Calculated properties

Within HSE06 with spin-orbit coupling, on the junction's k-mesh, cubic calcium nitride hydride (space group Fd-3m) is found to have a calculated junction material's electronic gap including spin–orbit effects of 2.44 eV.
Within HSE06 with spin-orbit coupling, on the junction's k-mesh, monoclinic SrMg3SnN4 (space group Cm) is found to have a calculated junction material's electronic gap including spin–orbit effects of 2.03 eV.
Within HSE06 with spin-orbit coupling, on the junction's k-mesh, defect chalcopyrite zinc gallium selenide (space group I-4) is found to have a calculated junction material's electronic gap including spin–orbit effects of 2.42 eV.
Within HSE06 with spin-orbit coupling, on the junction's k-mesh, spinel CuInSnS4 (space group Imma) is found to have a calculated junction material's electronic gap including spin–orbit effects of 1.32 eV.